Simulation summary

crystal, symmetry, functional, cell volume per atom [Å^3/atom]
Zr4FeNi, "I422, #97", r2SCAN meta-GGA, 18.6